trigonal Hf2TiSe4Te2 [P3m1] was studied in r2SCAN+D3(BJ), where its E_f equals -1.28 eV atom⁻¹.
orthorhombic ordered Sn0.25Ge0.125Si0.625 [Pmm2] was studied in DFT (r2SCAN), where its E_f equals 0.09 eV atom⁻¹.
Within DFT (PBEsol), monoclinic ZnAl2Se2S2 [P2] is found to have an E_f of -0.90 eV atom⁻¹.
Sr2SnI6 [C2/m] was studied in PET-OMat-S+D3(BJ) (machine-learned potential), where its E_f equals -1.62 eV atom⁻¹.
trigonal ZrFe5O3 [P31m] was studied in DFT (r2SCAN), where its E_f equals -0.97 eV atom⁻¹.
cubic nickel sulphide (NiS) [F-43m] was studied in DFT-LDA, where its E_f equals -0.50 eV atom⁻¹. Experimentally, NiS (α) has a formation enthalpy of -82 kJ/mol.
trigonal Ga2Al2PBi3 [P3m1] was studied in hybrid DFT (HSE06) (remark: doubtful: it includes the strain energy of another functional's geometry), where its E_f equals -0.10 eV atom⁻¹.
rhombohedral Hg2AlBiO6 [R3] was studied in MACE-MPA-0 (machine-learned potential), where its E_f equals -1.25 eV atom⁻¹.